Calculated properties

r2SCAN+rVV10 run on Si(100)-(2×1), with one H on each dimer atom, band of the Si-H stretch of SiH bonded to three Si (2 modes per cell) at the reacting site after the step Si-H* + Hf(NEtMe)4 → Si-Hf(NEtMe)3* + HNEtMe, 1.2 nm² cell (remark: not checked against measurements; this method's intensities are noisy on Si and Ge, and weak ones by twofold or more; the product may have lower forms) finished: infrared intensity per cell for polarization perpendicular to the surface = 29 km/mol
LDA on r2SCAN geometries run on ZrN (Fm-3m), slip by 1/2[110] on (001) (remark: not checked against measurements) finished: γ_usf with in-plane atomic positions held fixed and relaxation along the plane normal = 2775 mJ/m²
CCSD(T)//ωB97X-D3(BJ) run on the gas-phase ion-pair formation e⁻ + TiOI2 → TiOI⁺ + I⁻ + e⁻ (remark: not checked against measurements; some of this molecule's thresholds have a large triples correction) finished: thermodynamic threshold (T = 0 K) = 7.96 eV
r2SCAN+rVV10//rev-vdW-DF2 run on the reaction SiH3SiH2SiH2* → SiH2SiH2* + SiH3* on Si-terminated Mo5Si3(110) (remark: the same calculation in rev-vdW-DF2 missed its lab check; a bond is so stretched that an adsorbate may be little more than its pieces) finished: activation energy from the adsorbed reactant = 0.33 eV
PBEsol on r2SCAN+rVV10 geometries run on unsupported 4-cation-layer (100) slab cleaved from ferroelectric o-HfO2 (Pca21), polar axis c, with 2 × (O replaced by 2 F) on each face per 25 Å² cell (remark: not checked against measurements) finished: surface energy γ (mean of both faces, relative to the crystal and free HF and H2O at 0 K) = -1.01 J/m2, energy with respect to the bulk monoclinic (P21/c) phase and isolated HF and H2O molecules at 0 K = -339.7 meV per cation, parent-crystal ΔE vs. bulk monoclinic (P21/c) = 60.0 meV per cation, surface reaction energy for HF on the bare film, per O swapped for 2 F with H2O eliminated (negative if downhill) = -2.058 eV, absolute difference in E_vac between the top and bottom surfaces = 0.00 eV
PBE0-D3(BJ)//ωB97X-D3(BJ) run on the gas-phase ligand exchange Si(CH3)4 + SiH2Cl2 → SiCl(CH3)3 + SiH2ClCH3 (remark: not checked against measurements) finished: ΔH_rxn at 298 K = -27.2 kJ mol⁻¹
B3LYP-D4/C-PCM with 12 explicit outer waters run on aqueous [SnF(H2O)3]⁺, seesaw, singlet finished: average bond distance r(Sn–F) = 2.076 Å, average Sn–O_w bond distance = 2.393 Å, number of hydrogen bonds donated to outer-sphere water molecules = 6, number of hydrogen bonds accepted from outer-sphere water molecules = 1
DFT-r2SCAN run on amorphous In-Ga-Zn oxide (In:Ga:Zn = 1:3:6), O atom (bonded to 1 Ga and 3 Zn; 2.93 Å from the defect) at an O vacancy holding one H (charge -1; as H on metal; the missing O was bonded to 1 Ga and 3 Zn; nearest metals Ga at 1.8 Å, Zn at 1.9 Å, Zn at 2.2 Å, Zn at 2.6 Å and Zn at 3.3 Å) (remark: not checked against measurements; a learned potential made the glass; metals trap two of the electrons, and in HSE06 such forms are almost never as stable as charge +1; without the cell's charged background, about 0.2 eV higher per unit of positive charge; with the core hole its sign may differ) finished: initial-state O 1s core-level shift (CLS) from the mean O binding energy in the defect-free film = -0.06 eV, O 1s binding energy shift in the initial-state approximation, relative to the same atom without the defect = -0.05 eV
r2SCAN ΔSCF on r2SCAN+rVV10 geometries run on InGaZnO4 (amorphous, bare surface), surface Zn atom (bonded to 3 O, and to O of the adsorbate; 1.6 Å below the adsorbate-free surface's top heavy atom) beside intact adsorbed CoCp(CO)2, coverage 0.86 per nm² (remark: its lab check passed, but had no case like this; one small patch, and a learned potential made the glass; its calibration, in a metal, may not carry over; a bond of the surface opens) finished: Zn 2p3/2 BE (vs. E_vac of the adsorbate-free surface, one-point calibration to experiment) = 1027.37 eV
ωB97M-V/C-PCM//B3LYP-D4 run on aqueous cleavage of the Si-N bond of Si(SiH3)(NH2)2-NHSiH3 (a cluster model of silicon-rich nitride) by OH⁻, 3 further explicit waters, etchant at 1 mol/L, associative path (remark: this method missed its lab check; ωB97M-V's Si-N barriers are far below those from measured etch rates) finished: ΔG‡(25 °C, largest rise from reactants or any earlier minimum) = 55.2 kJ mol⁻¹, decadic logarithm of the Eyring–Polanyi rate per bond in s⁻¹ at 25 °C with etchant at 1 mol dm⁻³ = 3.1
r2SCAN+rVV10 run on polar orthorhombic (Pca21) Hf0.5Zr0.5O2 with Ca on 6.25% of the cation sites and compensating vacancies on 3.12% of the O sites, (001) film at +2% biaxial strain, one quasi-random Hf15Zr15Ca2O62 cell, single domain, axis 1 the long one and 3 along the polarization as counted from fluorite (remark: not checked against measurements) finished: C11 = 261 GPa, C22 = 345 GPa, C33 = 342 GPa, C23 = 107 GPa, C13 = 82 GPa, C12 = 82 GPa
r2SCAN+rVV10 run on (21-30)-oriented 180° domain wall in BeO with the wurtzite structure, an IDB* with a kink every 2½ cells, whose step moves those kinks finished: average length of the bonds formed by Be within a ferroelectric domain = 1.643 Å, l_av(Be), domain wall = 1.635 Å, ⟨d(Be)⟩, saddle point of wall motion = 1.633 Å
r2SCAN+rVV10 run on clean (111) facet of Cu, reaction triazole → C2H2N3* + H* (by C-H scission; triazole = 1,2,4-triazole), 0.88 nm² cell finished: Bader partial charge on the reacting Cu atom in the transition-state structure = 0.15 e, Bader partial charge on the reacting C atom in the transition-state structure = 0.82 e, Bader partial charge on the reacting H atom in the transition-state structure = -0.03 e
r2SCAN-D4/SMD//B3LYP-D4 with 12 explicit outer waters run on [Ag(H2O)4]⁺(aq) + S2O3²⁻(aq) ⇌ [Ag(S2O3)(H2O)]⁻(aq) + 3 H2O, ligand, in any protonation state: thiosulfate (remark: the same calculation in ωB97M-V/SMD missed its lab check; the method's mean absolute error on like measurements is 1.9 log units) finished: log K for binding at 25 °C = 7.6
rev-vdW-DF2 run on SiF3N(CH3)2 adsorbed on Si-terminated CoSi2(111) (remark: this method missed its lab check) finished: ΔE_ads (negative for stable adsorption) = -0.53 eV, ΔE_f (references: CH4(g), NH3(g), SiH4(g), HF(g), H2(g)) = -3.10 eV
DFT-HSE06 run on Mn-doped monoclinic ZrO2 (P21/c) with Mn on 9.38% of cation sites and charge-compensating vacancies on 4.69% of O sites, stress-free, one quasi-random Zr29Mn3O61 cell (remark: not checked against measurements) finished: shortest lattice parameter of the pseudocubic cell = 5.168 Å, second-longest pseudocubic lattice parameter = 5.179 Å, long-axis lattice parameter of the pseudocubic cell = 5.317 Å
optB88-vdW//rev-vdW-DF2 run on the reaction BH* → B* + H* on Rh(111) (remark: not checked against measurements) finished: reaction energy with each species adsorbed separately = 0.24 eV
r2SCAN+rVV10//rev-vdW-DF2 run on reaction Al(CH3CH(CH3)O)(N(CH3)2)* → Al(CH3CH(CH3)O)* + N(CH3)2* on Al-terminated Al3Ti(110) (remark: this method puts whole depositions too far uphill) finished: reaction energy with each species adsorbed separately = 0.59 eV
r2SCAN on r2SCAN+rVV10 geometries run on bare NiAl(110) surface, intact adsorbed CH2, coverage 1.08 per nm² finished: work function (WF) of the surface with the adsorbed species = 4.57 eV
B2GP-PLYP-D3(BJ)//ωB97X-D3(BJ) run on gas-phase ion-pair formation e⁻ + InMe2(OH2) → InMe(OH2)⁺ + CH3⁻ + e⁻ (remark: not checked against measurements) finished: thermodynamic threshold (T = 0 K) = 7.85 eV
r2SCAN+rVV10 run on butanal adsorbed on hydroxylated α-Al2O3(0001), with 15.3 bridging OH per nm², coverage 0.73 per nm², intact finished: surface preparation energy (distortion to the adsorption geometry) = 0.07 eV, E(adsorbate in adsorbed geometry) − E(relaxed free adsorbate) = 0.01 eV, interaction term of the adsorption energy, with adsorbate and surface in their deformed geometries = -0.80 eV, E_ads,nl (nonlocal dispersion part of the adsorption energy) = -0.32 eV
a collision-limit estimate on PBE0-D3(BJ) with Lindemann falloff run on gas-phase reaction Nb(CH3)3Cl2 → Nb(CH3)3Cl + Cl (remark: not checked against measurements) finished: log10 of the upper-bound first-order rate constant (s⁻¹) at 300 °C under 100 Pa of N2 = -15.2
scalar-relativistic ωB97M-V run on Be + O system (two neutral atoms in free space), lowest electronic state found, head-on collision, by centre-of-mass energy (remark: not checked against measurements) finished: classical turning point at 1 eV = 0.989 Å, classical turning point at 3 eV = 0.952 Å, classical turning point at 10 eV = 0.863 Å, classical turning point at 30 eV = 0.726 Å, classical turning point at 100 eV = 0.500 Å, classical turning point at 300 eV = 0.317 Å
r2SCAN on HSE06 geometries run on beta-Si3N4 (P63/m), C on Si's site, charge -3, spin 1/2, about C1 symmetry, nucleus: Si with 4 N at 1.72 to 1.74 Å, 2.51 Å from the atom with the most spin (remark: this charge is never the stable one; the isotropic part lacks core polarization) finished: ²⁹Si a_iso = -10.7 MHz, axial spin-dipolar term b of the ²⁹Si A-tensor (A∥ = a_iso + 2b) = -1.03 MHz